Computed values

- Ga on In's site with added H near the interface of amorphous Al2O3 on bixbyite In2O3(001), 3.7 Å into the bixbyite In2O3 from interface 1: DFT (r2SCAN) (remark: one site in one model; not checked against measurements) binding energy (positive if bound) relative to interstitial H 7.3 Å into the bixbyite In2O3 (Fermi level at the VBM of bixbyite In2O3) 0.06 eV, binding energy (positive if bound) relative to interstitial H 7.3 Å into the bixbyite In2O3 (Fermi level at mid-gap of bixbyite In2O3) 0.06 eV, binding energy (positive if bound) relative to interstitial H 7.3 Å into the bixbyite In2O3 (Fermi level at the CBM of bixbyite In2O3) 0.06 eV